Computed values

Formula, Functional, Remark, "Reaction energy relative to isolated adsorbed species, without coadsorbate interactions [eV]"
RuO2* dissociation to RuO* + O* at the (10-11) surface of ruthenium, optB88-vdW//rev-vdW-DF2, this method puts whole depositions too far uphill, -0.10
"H atom transfer from adsorbed SiH2F2 to the Si-terminated NiSi2(111) surface, leaving SiHF2*", RPBE//rev-vdW-DF2, not checked against measurements, -0.51